Computed values

formula & space group & case & theory & remark & result \\
\hline
cubic CoSi$_{2}$ (cobalt disilicide) & No. 225 & fluorite-type structure, under a constant hydrostatic pressure of 8 GPa, in shear on (001) along [110], other stresses relaxed, stress and strain counted from the hydrostatic state & r²SCAN & past the first instability in r2SCAN & strain enthalpy ΔH at shear strain γ = 28% 264.9 meV/atom; strain enthalpy ΔH at shear strain γ = 31.5% 339.2 meV/atom; strain enthalpy ΔH at shear strain γ = 35% 420.8 meV/atom; strain enthalpy ΔH at shear strain γ = 38.5% 505.1 meV/atom; strain enthalpy ΔH at shear strain γ = 42% 586.4 meV/atom \\
AlN & P63mc & wurtzite structure, under a constant hydrostatic pressure of 4 GPa, in tension along [0001], other stresses relaxed, stress and strain counted from the hydrostatic state & r²SCAN & - & enthalpy change ΔH at a tensile strain of 15% 245.5 meV/atom; enthalpy change ΔH at a tensile strain of 17.5% 318.7 meV/atom; enthalpy change ΔH at a tensile strain of 18.8% 355.2 meV/atom; enthalpy change ΔH at a tensile strain of 20% 390.4 meV/atom \\
TaN & P-6m2 & WC-type structure, under a constant hydrostatic tension of 2 GPa, in tension along [0001], other stresses relaxed, stress and strain counted from the hydrostatic state & r²SCAN & past the first instability in r2SCAN & enthalpy change ΔH at a tensile strain of 32.5% 1707.6 meV/atom; enthalpy change ΔH at a tensile strain of 35% 1899.8 meV/atom; enthalpy change ΔH at a tensile strain of 37.5% 2088.0 meV/atom \\
cubic RuAl (ruthenium monoaluminide) & No. 221 & relaxed shear on the (110) plane in the [001] direction at a fixed hydrostatic pressure of −2 GPa, stress and strain measured from equilibrium at that pressure & r²SCAN & run without spin, though a magnetic state lies lower at the highest stress & strain enthalpy ΔH at shear strain γ = 1.4% 1.1 meV/atom; strain enthalpy ΔH at shear strain γ = 3.5% 6.6 meV/atom; strain enthalpy ΔH at shear strain γ = 7% 26.0 meV/atom; strain enthalpy ΔH at shear strain γ = 10.5% 57.0 meV/atom; strain enthalpy ΔH at shear strain γ = 14% 97.3 meV/atom; strain enthalpy ΔH at shear strain γ = 17.5% 144.3 meV/atom \\
cubic Al (aluminium) & No. 225 & relaxed [100] tensile loading at a fixed hydrostatic pressure of 4 GPa, with the pressurized crystal as the stress and strain reference & r²SCAN & past the first instability in r2SCAN & enthalpy change ΔH at a tensile strain of 20% 169.7 meV/atom; enthalpy change ΔH at a tensile strain of 22.5% 206.5 meV/atom; enthalpy change ΔH at a tensile strain of 25% 245.3 meV/atom; enthalpy change ΔH at a tensile strain of 27.5% 285.7 meV/atom; enthalpy change ΔH at a tensile strain of 30% 327.0 meV/atom; enthalpy change ΔH at a tensile strain of 32.5% 368.8 meV/atom \\
cubic Ta (elemental tantalum) & No. 229 & (112)[$\bar{1}$$\bar{1}$1] shear at a constant hydrostatic pressure of 4 GPa, other stress components relaxed, stress and strain relative to the hydrostatic state & r²SCAN & past the first instability in r2SCAN & strain enthalpy ΔH at shear strain γ = 17.5% 83.3 meV/atom; strain enthalpy ΔH at shear strain γ = 19.3% 96.5 meV/atom; strain enthalpy ΔH at shear strain γ = 21% 109.4 meV/atom; strain enthalpy ΔH at shear strain γ = 22.8% 122.2 meV/atom; strain enthalpy ΔH at shear strain γ = 24.5% 134.5 meV/atom \\
cubic Si (elemental silicon) & No. 227 & relaxed [100] tensile loading at a fixed hydrostatic pressure of −2 GPa, stress and strain measured from equilibrium at that pressure & r²SCAN & - & enthalpy change ΔH at a tensile strain of 1% 0.9 meV/atom; enthalpy change ΔH at a tensile strain of 2.5% 5.4 meV/atom; enthalpy change ΔH at a tensile strain of 5% 21.6 meV/atom; enthalpy change ΔH at a tensile strain of 7.5% 48.6 meV/atom; enthalpy change ΔH at a tensile strain of 10% 86.2 meV/atom; enthalpy change ΔH at a tensile strain of 12.5% 134.0 meV/atom \\
TiN & Fm-3m & under a constant hydrostatic pressure of 4 GPa, in tension along [111], other stresses relaxed, stress and strain counted from the hydrostatic state & r²SCAN & - & enthalpy change ΔH at a tensile strain of 15% 275.1 meV/atom \\